{"compound": "Ca3MoO6", "space_group": "R-3", "method": "PET-OMat-S (machine-learned potential)", "elastic stiffness constant C44 [GPa]": 44.51, "Poisson's ratio (Voigt–Reuss–Hill average)": 0.301, "polycrystalline P-wave velocity [km/s]": 6.814, "transverse elastic wave velocity in the polycrystal [km/s]": 3.637, "θD^el [K]": 499.6}